A Fe interstitial defect in monoclinic HfO2 in P2_1/c (q = +2, spin state 2S = 2) was studied in PBEsol, where its distance from Fe to O (the 4 nearest O) equals 1.88 Å and its distance from Fe to Hf (the 2 nearest Hf) equals 2.50 Å.